With r²SCAN+rVV10, we obtain for PbIn2Cl2Br2 (space group No. 12) a calculated band gap of 1.9 eV.
Calculations on CuEuAs (space group No. 129) with HSE06 (remark: doubtful: it includes the strain energy of another functional's geometry) yield an energy per atom referenced to the I41md structure of 48.36 meV atom⁻¹.
Calculations on Lu (space group No. 194) (-0.75% uniaxial strain parallel to [11-20]) with r²SCAN yield a N(E) within ~0.2 eV of E_F of 1.648 states/eV per atom, a ⟨v_F⟩ of 3.033 10⁵ m/s, an E(ε) − E(0) of 0.442 meV atom⁻¹ and a uniaxial stress (+ tensile, − compressive) of -0.629 GPa.
Calculations on Zr2Mn2CSi2 (space group No. 139) with r²SCAN (remark: doubtful) yield an elastic stiffness c44 of 68.44 GPa, a Poisson's ratio (Hill) of 0.214, a longitudinal wave velocity of the polycrystalline aggregate of 6.748 km s⁻¹, a v_t (polycrystal) of 4.071 km s⁻¹ and a Debye temperature Θ_D from the average sound velocity of 544.1 K.
With GW (G0W0@r²SCAN), we obtain for AuCl3 (space group No. 14) (at 2 gigapascals) a calculated smallest direct gap of 3.025 eV.
With HSE12, we obtain for CuNi6Pt (space group No. 123) a net spin moment of 0.8 Bohr magnetons per atom.
Calculations on Sc2SbS (space group R-3m) with SevenNet-l3i5 (machine-learned potential) yield a Hill-averaged shear modulus G_H of 33.58 GPa, a Young's modulus E in the Hill approximation of 89.52 GPa, an elastic stiffness c11 of 129.6 GPa, an elastic stiffness c12 of 56.63 GPa, an elastic stiffness c13 of 76.87 GPa and an elastic stiffness c33 of 125.3 GPa.
With PBEsol, we obtain for Zr2CrMnFe2 (space group Cmcm) an incompressibility of 178 GPa.
Calculations on Ir3Ge (space group No. 221) (at the lattice parameters of Ni3Ge) with r²SCAN yield an incompressibility of 928 GPa.
With r²SCAN, we obtain for Ga3Al5P4As4 (space group No. 8) a formation energy of -0.4 eV/atom.
With PBEsol, we obtain for NiFe7 (space group No. 47) ((001) in-plane biaxial strain of -0.75%) a N(E) within ~0.2 eV of E_F of 1.189 states/eV per atom, a degree of spin polarisation around E_F of -10.06 %, a largest local spin magnetic moment μ_spin of 2.527 μB, an E(ε) − E(0) of 1.488 meV atom⁻¹ and a mean in-plane stress σ_∥ (positive = tensile) of -2.804 GPa.
With PET-OMat-S (machine-learned potential), we obtain for Co3Ni2Cu (space group P3m1) an elastic stiffness c44 of 65.13 GPa, a Poisson's ratio (Hill) of 0.301, a longitudinal wave velocity of the polycrystalline aggregate of 5.657 km s⁻¹, a v_t (polycrystal) of 3.019 km s⁻¹ and a Debye temperature Θ_D from the average sound velocity of 452.0 K.
Calculations on ZnBaSb2 (space group No. 129) with PET-OMAD-S (machine-learned potential) yield a volume per atom of 29 A^3/atom.
Calculations on AlScCs2F4Cl4 (space group No. 139) with PET-MAD-S 1.6 (machine-learned potential) yield a formation energy of -3.0 eV/atom.
With r²SCAN, we obtain for CsCoS2 (space group Immm) a net spin moment of 0.9 Bohr magnetons per atom.
With r²SCAN, we obtain for Zr3SnPb2O9 (space group No. 123) (at the lattice parameters of Pb2SnTi3O9) (remark: doubtful) a m_e* of 0.25 m_e.